Computed values

| Formula | System | Theory | Remark | Segregation energy relative to the equivalent site in bulk RuAl (negative if bound), most stable site [eV] |
|---|---|---|---|---|
| interstitial H at the Σ7 (321)[-111] symmetric tilt grain boundary in CsCl-type RuAl | GB solute coverage = 1.0 atoms nm⁻² | GGA-PBEsol | not checked against measurements | -0.42 |